First-principles data

NiCu2Be (space group P4/mmm), on the lattice of NiCu2Zn | PW91 | electronic DOS in a window of about ±0.2 eV centered on the Fermi energy 0.315 states/eV per atom | average Fermi velocity 6.114 10⁵ m/s | maximum local spin moment 0.000 Bohr magnetons
PbSnAsF (space group Amm2) | rev-vdW-DF2 | electronic DOS in a window of about ±0.2 eV centered on the Fermi energy 0.355 states/eV per atom | average Fermi velocity 5.204 10⁵ m/s
NbC (space group Fm-3m, cubic), on the lattice of HfC | PBE | electronic DOS in a window of about ±0.2 eV centered on the Fermi energy 0.430 states/eV per atom | average Fermi velocity 7.177 10⁵ m/s | Hill-averaged shear modulus GH 150.2 GPa | VRH Young's modulus 350.9 GPa | elastic stiffness constant C11 380.2 GPa | elastic stiffness constant C12 74.28 GPa [experiment: unstrained NbC (B1, Fm-3m): shear modulus = 188 GPa (300 K); unstrained NbC (Fm-3m): Young's modulus = 580 GPa; unstrained NbC (rock salt, Fm-3m): C11 = 620 GPa (single crystal), C12 = 200 GPa (single crystal)]
HfNbC2 (space group P4/mmm, tetragonal), on the lattice of TaNbC2 | PBEsol | electronic DOS in a window of about ±0.2 eV centered on the Fermi energy 0.289 states/eV per atom | average Fermi velocity 7.148 10⁵ m/s